Computed values

Crystal	System	Method	Remark	Short lattice constant of the pseudocubic cell [Å]	Median of the three pseudocubic lattice parameters [Å]	Longest pseudocubic lattice parameter [Å]
P21/c Hf0.5Zr0.5O2 with 9.38% of the cations replaced by Cd, charge-balanced by O vacancies at 4.69% site concentration	stress-free, one quasi-random Zr15Hf14Cd3O61 cell	r²SCAN+rVV10	not checked against measurements	5.151	5.169	5.304